Simulation summary

compound; symmetry; case; functional; remark; result
MgAl2Se4; I-4; -; r2SCAN and r2SCAN+rVV10; signs depend on the cell's orientation; "lattice contribution to the linear electro-optic coefficient r41 -0.03 pm/V; lattice contribution to the linear electro-optic coefficient r63 0.23 pm/V; lattice contribution to the linear electro-optic coefficient r13 -0.02 pm/V; lattice contribution to the linear electro-optic coefficient r51 -0.13 pm/V"
DyAgTe2; P-421m; holes; HSE06; -; "peak τ-scaled power factor σS²/τ at 300 K under the constraint abs(S) ≥ 100 μV K⁻¹ 2.6 ×10¹⁰ W/(m K² s); peak τ-scaled power factor σS²/τ at 600 K under the constraint abs(S) ≥ 100 μV K⁻¹ 26 ×10¹⁰ W/(m K² s)"